{"compound": "tetragonal Li₂NNi₂", "space_group": "P4/mmm", "method": "r2SCAN", "remark": "the magnetic order is undecided", "largest atomic moment [μB]": 0.47, "magnetisation [T]": 0.00, "size of the spin polarisation at Fermi level [%]": 0.00, "lead of parallel spins over the best other order [meV per magnetic atom]": -2}